First-principles data

crystal  method  ε_s  lab value
hübnerite (WMnO4)  B3LYP  16.4  static permittivity 14.3 (298 K, component 22, at 5 to 500 kHz)